Computed values

With PBEsol+DMFT, we obtain for a neutral molybdenum vacancy (Vac(Mo)) (site 3 of 3) in VMo₃S₅Se₃ (P3m1, no. 156) (calculated in a cell of 36 atoms) a largest long-lived d-shell local moment in the paramagnetic state of 0.508 μ_B and a maximum short-time (τ = 0) d-shell moment of 1.841 μ_B. Calculations on iron on the copper site (Fe(Cu)) in cubic perovskite potassium copper fluoride (1-in-7 replacement) with PBEsol+DMFT yield a largest long-lived d-shell local moment in the paramagnetic state of 3.838 μ_B and a maximum short-time (τ = 0) d-shell moment of 3.857 μ_B.